When LiNbOsGe [F-43m] is calculated with N12, the ε$_{s}$ is 41.3.

We ran rev-vdW-DF2 on K2SnCl2I4 [C2/m] and found that its softest optical mode frequency at q = 0 (negative if unstable) is -30.40 cm-1.

We ran HSE on CrB-type YGe (-1.2% [100] uniaxial strain) and found that its volume per atom is 22.5 A^3/atom.

When Nb6WPt [I4/mmm] is calculated with r²SCAN, the softest optical mode frequency at q = 0 (negative if unstable) is 105.4 cm-1.